{"compound": "tetragonal Cu₅Sn₂", "space_group": "P4/mmm, tetragonal", "system": "on the lattice of Pt5Sn2", "method": "HSE06", "mean density of states in a window of roughly ±0.2 eV centred on E_F [states/eV per atom]": 0.266}
{"compound": "tetragonal Hf₂Nb₂In", "space_group": "I4/mmm, tetragonal", "method": "PBEsol", "mean density of states in a window of roughly ±0.2 eV centred on E_F [states/eV per atom]": 0.872, "shear modulus (VRH average) [GPa]": 54.91, "Young's modulus (Voigt–Reuss–Hill average) [GPa]": 144.5, "elastic constant C11 [GPa]": 207.8, "elastic constant C12 [GPa]": 85.34, "elastic constant C13 [GPa]": 108.6}